First-principles data

## BaO3Sr2 (space group P-3m1, no. 164)
DD-r2SCANH with spin-orbit coupling results
excess of the least direct gap over the band gap by DD-r2SCANH: 0.00 eV